Simulation summary

the gas-phase complex formed between PtF6 and HN(CH3)2 before protolysis releases HF and leaves Pt(N(CH3)2)F5 (triplet) was studied in PBE0-D3(BJ)//ωB97X-D3(BJ) (remark: not checked against measurements; strong spin-orbit coupling is left out), where its enthalpy at 298 K relative to the separated reactants equals -264.7 kJ/mol.
Within r2SCAN on HSE06 geometries, the Y-vacancy pair (Y_{Hf}–V_{O}) in o-HfO2 (Pca2_1) (charge +2, spin 1/2, on the O site with 3 Hf at a mean 2.10 Å, about C1 symmetry, nucleus: O with 3 Hf at 2.03 to 2.18 Å, 4.95 Å from the atom with the most spin) (remark: the electron may be partly the host's own; in a test radical the isotropic part was over 25% off the all-electron value) is found to have an isotropic ¹⁷O hyperfine coupling a of -5.39 MHz and an axial ¹⁷O hyperfine coupling b (A∥ = a + 2b) of -5.28 MHz.